Calculations on D019 WIr3 with GGA-PBEsol yield a resistivity at 300 K of a square wire 8 nm wide of 20.7 μΩ cm.